Simulation summary

r2SCAN+rVV10//rev-vdW-DF2 run on reaction Ru(dmbd)(CO)3* → Ru(CO)3* + dmbd* on Ru(10-11), dmbd: 2,3-dimethylbutadiene (remark: this method puts whole depositions too far uphill; a ligand is bound by another atom than usual) finished: surface reaction energy ΔE, each adsorbate in its own cell = -0.34 eV
rev-vdW-DF2 run on the reaction CCHO* → CCO* + H* on Mo(321) (remark: not checked against measurements) finished: surface reaction energy ΔE, each adsorbate in its own cell = -0.05 eV